Simulation summary

At the HSE06 level, tetragonal Fe1 Ni2 Pt1(100) surface [I-4m2, no. 119] (7.3 Å thick) shows an electron work function of 4.6 eV.
At the HSE06 level, monoclinic Au1 Pd3 Sn1(001) surface [C2/c, no. 15] (4.6 Å thick) shows an electron work function of 5.0 eV.
At the r2SCAN level, trigonal Cu2 Ni1(0001) surface [P-3m1, no. 164] (18.4 Å thick) shows an electron work function of 4.9 eV.
According to HSE06, the (10-11) surface of Pt2Ag3 [R-3m] (9.6 Å film) has an electron work function of 4.7 eV.
At the vdW-DF-C09 level, orthorhombic Ge1 Mn1 Zr1(010) surface [Pnma, no. 62] (3.7 Å thick) shows an electron work function of 3.8 eV.
According to PBEsol, the (11-20) surface of Ti4TaRu3Cu2 [R3m] (6.5 Å film) has an electron work function of 4.4 eV.
According to r2SCAN, monoclinic ordered Sn<sub>0.4</sub>Si<sub>0.2</sub>Ge<sub>0.4</sub>(100) surface [C2/m, no. 12] (9.4 Å thick) has an electron work function of 4.3 eV.
According to r2SCAN, cubic Ru1 Sn1(110) surface [Pm-3m, no. 221] (4.5 Å thick) has an electron work function of 4.6 eV.
At the PBEsol level, a film, in (001) orientation, of Bi1 Sc3 Te2 (approximately 12 Å thick, indexed in the ordered unit cell, with S on the outermost Te sites) shows an electron work function of 3.0 eV.
At the HSE12s level, tetragonal As2 Sb1 Sn4(101) surface [I-42m, no. 121] (10.5 Å thick) shows an electron work function of 4.5 eV.
According to BEEF-vdW, tetragonal Ga4 Sc1 Ti2(101) surface [I4/mmm, no. 139] (12.5 Å thick) has an electron work function of 4.6 eV.
According to HSEsol, monoclinic Al1 C4 Ti1 V2(010) surface [C2/m, no. 12] (7.4 Å thick) has an electron work function of 4.7 eV.